First-principles data

SrCu3Ge2 (P6_3/mmc, No. 194) was studied in r2SCAN, where its density of states within about 0.4 eV of the Fermi level equals 0.380 states/eV per atom.
A substitutional carbon impurity at the nitrogen site (site 1 of 2) in Al5N4As (Cm, No. 8) (1 out of 12) was studied in PBEsol, where its density of states within about 0.4 eV of the Fermi level equals 0.058 states/eV per atom.
Within PBEsol, TaNb3W3Mo (R3m) is found to have a density of states within about 0.4 eV of the Fermi level of 0.692 states/eV per atom.
YLu2AlN (P4/mmm, No. 123) was studied in TPSS, where its density of states within about 0.4 eV of the Fermi level equals 0.407 states/eV per atom.
A substitutional palladium impurity at the ruthenium site in RuCoCu2 (P4/mmm, No. 123) (1 out of 9) was studied in vdW-DF-cx, where its density of states within about 0.4 eV of the Fermi level equals 1.182 states/eV per atom, its spin polarisation near the Fermi level equals -35.29 % and its largest spin moment on one atom equals 1.734 μB.
Within PBEsol, a substitutional carbon impurity at the boron site in CrB-type WB (1 out of 14) is found to have a density of states within about 0.4 eV of the Fermi level of 0.395 states/eV per atom.
Within HSE06+D3(BJ), a neutral tin interstitial in ordered SnS1.5Te0.5 (P3m1, No. 156) (24-atom supercell) is found to have a density of states within about 0.4 eV of the Fermi level of 0.234 states/eV per atom.
TaMo7N8 (Cm, No. 8) was studied in PBEsol, where its density of states within about 0.4 eV of the Fermi level equals 0.423 states/eV per atom.